{"formula": "Fe₂Pd₆Al", "sg": "Fmmm", "xc": "r2SCAN meta-GGA", "K0 [GPa]": 171}
{"formula": "chalcopyrite-type CuPN₂", "xc": "r2SCAN meta-GGA", "K0 [GPa]": 222}
{"formula": "dinickel germanide (Ni₂Ge)", "sg": "P-62m", "xc": "r2SCAN meta-GGA", "K0 [GPa]": 181}
{"formula": "Ag₂CoV₂S₆", "sg": "C2/m", "xc": "r2SCAN meta-GGA", "K0 [GPa]": 61}